Simulation summary

crystal & system & method & remark & result \\
\hline
unsupported (001) nanosheet comprising 6 cationic layers of orthorhombic Pca21-Hf$_{0.5}$Zr$_{0.5}$O$_2$ & polar axis c, Hf and Zr in alternate planes, with 2 × (O replaced by NH) on each face per 26 Å² cell, faces named by its polarization as cut & r2SCAN+rVV10 & not checked against measurements; the film left that phase as it relaxed, and what it became depends on the search; sensitive to the arrangement of H & E$_{vac}$(P+ face) − E$_{vac}$(P− face) 0.00 eV \\
unsupported (101) nanosheet comprising 8 cationic layers of orthorhombic Pca21-HfO$_2$ & 1 adsorbed H$_2$O per face in a 36 Å² cell, negative face given 1 H⁺ taken from the positive face, polar direction c & HSE06 on r2SCAN+rVV10 geometries & not checked against measurements; sensitive to the arrangement of H & E$_{vac}$(P+ face) − E$_{vac}$(P− face) -0.23 eV; ΔIP vs. bare film (bulk VBM reference, mean of both surfaces) -0.28 eV \\